[PBEsol+D3(BJ)] Ga₃Al₄P₇ (R3), neutral Al-site vacancy (site 1 of 2), 28-atom cell (remark: doubtful: the moment doesn't fit the electron count, so bands are partly filled on this k-mesh): net spin moment of the cell = 2.778 μB, largest spin moment on one atom = 0.204 μB